HfNiCuAl (space group P-3m1); HSE06; density of states within about 0.4 eV of the Fermi level: 0.343 states/eV per atom
tetragonal NbRu; HSE06; density of states within about 0.4 eV of the Fermi level: 0.838 states/eV per atom
Cr₂As (space group Fm3̄m, no. 225); HSE06 (remark: not the ground state); density of states within about 0.4 eV of the Fermi level: 0.330 states/eV per atom; spin polarisation near the Fermi level: -43.84 %; largest spin moment on one atom: 3.261 μB; vs lab value: Cr2As (Cu2Sb type, P4/nmm): ordered moment 0.4 μB (for Cr, M(I) site)
Ca2Ni3CuSi2 (space group P3m1); HSE06; density of states within about 0.4 eV of the Fermi level: 0.380 states/eV per atom
Nb₂B₃ (space group Cmcm, no. 63); r²SCAN-L; density of states within about 0.4 eV of the Fermi level: 0.292 states/eV per atom
BaPtGaSnGe (space group Aem2, no. 39), 1 + 1 superlattice; OFR2; density of states within about 0.4 eV of the Fermi level: 0.364 states/eV per atom
Ba₄PbP (space group P4/mmm, no. 123); r2SCAN; density of states within about 0.4 eV of the Fermi level: 0.495 states/eV per atom
LaNb2Si2C (space group P4/mmm); PBEsol; density of states within about 0.4 eV of the Fermi level: 0.553 states/eV per atom